First-principles data

compound  theory  formation energy [eV/atom]
perovskite CaCrO₃  r2SCAN+U  -2.6